| Compound | Case | Method | Remark | Result |
|---|---|---|---|---|
| Mg solute at a Σ17 [001](410) symmetric tilt GB in fcc Cu | 0.79 nm² per solute atom | r²SCAN | only its sign was checked against measurements | Rice-Wang strengthening energy per solute atom (positive = strengthening, negative = embrittling), solute in its most stable site on either fracture surface 0.08 eV; change in ideal work of separation per area, solute in its most stable free-surface site on either side 0.02 J/m^2 |
| P substituting for Ni at the Σ5 (310)[001] symmetric tilt grain boundary in CsCl-type NiAl | one solute atom per 0.78 nm² | RPBE | not checked against measurements | Δ(2γ_int) per solute atom in the Rice-Wang model, solute in the as-cleaved position (negative = embrittling) -1.05 eV |
| H at the Σ5 (001) twist grain boundary in bcc Mo | 0.99 nm² per solute atom | GGA-PBEsol | only its sign in r2SCAN was checked against measurements | Δ(2γ_int) per solute atom in the Rice-Wang model, solute in the as-cleaved position (negative = embrittling) -0.33 eV |
| substitutional Ti on the Al sublattice at the (211) twin boundary in θ-CuAl2 | 0.74 nm² per solute atom | RPBE | not checked against measurements | Rice-Wang strengthening energy per solute atom (positive = strengthening, negative = embrittling), solute in its most stable site on either fracture surface 0.51 eV |
| H interstitial at the Σ3 (111)[1-10] symmetric tilt grain boundary in CsCl-type IrAl | 0.62 nm² per solute atom | r²SCAN | not checked against measurements; the fracture surfaces are metastable | Rice-Wang strengthening energy per solute atom (positive = strengthening, negative = embrittling), solute in its most stable site on either fracture surface -1.04 eV; change in ideal work of separation per area, solute in its most stable free-surface site on either side -0.27 J/m^2; E_seg^FS (interstitial in bulk IrAl → lowest-energy site on either fracture surface, negative = bound) -2.66 eV |
| W impurity at the (10-12) symmetric tilt boundary with [1-210] tilt axis in hexagonal close-packed Ru | 0.69 nm² per solute atom | RPBE | only its sign in r2SCAN was checked against measurements | Rice-Wang strengthening energy per solute atom (positive = strengthening, negative = embrittling), solute in its most stable site on either fracture surface -0.16 eV |
| Cl at the coincidence interface of Cu(111) with Ta-terminated trigonal Ta2N(0001) | one solute atom per 0.72 nm², matched at 13:9 surface cells, rotated by 13.9°, Ta2N strained by -1.2% and -1.2% | RPBE | the same calculation in r2SCAN missed its lab check; an idealized interface, with no sites tried inside the Ta2N; the conductor would break within itself first | solute-induced change in the work of separation per solute atom in the Rice-Wang model, solute on the Cu side after fracture (negative = embrittling) -3.12 eV |
| P at the coincidence interface of Rh(111) with N-terminated TiN(111) | one solute atom per 1.00 nm², matched at 16:13 surface cells, rotated by 13.9°, TiN strained by -0.4% and -0.4% | RPBE | the same calculation in r2SCAN missed its lab check; an idealized interface, with no sites tried inside the TiN | free-surface minus interface segregation energy per solute atom (Rice-Wang, negative = embrittling), with the solute on the TiN fracture surface -0.10 eV |
| titanium solute at the Σ11[1-10](113) symmetrical tilt grain boundary in face-centered cubic rhodium | 0.84 nm² per solute atom | RPBE | only its sign in r2SCAN was checked against measurements | Δ(2γ_int) per solute atom in the Rice-Wang model, solute in the as-cleaved position (negative = embrittling) 0.09 eV |
| Ti substituting for Sc at the Σ3 (112)[1-10] symmetric tilt grain boundary in L12 Al3Sc | one solute atom per 1.64 nm² | r²SCAN | not checked against measurements; the host has moments that may be an artifact; the cut leaves faces that lie above the crystal's plain ones | Rice-Wang strengthening energy per solute atom (positive = strengthening, negative = embrittling), solute in its most stable site on either fracture surface 0.11 eV; change in ideal work of separation per area, solute in its most stable free-surface site on either side 0.01 J/m^2; free-surface segregation energy ΔE_seg^FS in Al3Sc, relative to the solute on a substitutional bulk site, for the most stable site on either fracture surface (negative = segregation favored) -0.33 eV |
| interfacial Ti in the Cu(111)/N-TaN(0001) coincidence interface (N-terminated TaN, WC structure type) | A = 0.66 nm² per solute, coincidence lattice of 4:3 surface meshes, azimuthal rotation 30°, TaN strained by -0.6% and -0.6% | GGA-PBEsol | the same calculation in r2SCAN missed its lab check; an idealized interface, with no sites tried inside the TaN; the two sides sheared, so it depends on the coverage; the fracture surfaces are metastable | solute-induced change in the work of separation per solute atom in the Rice-Wang model, solute on the Cu side after fracture (negative = embrittling) 2.97 eV |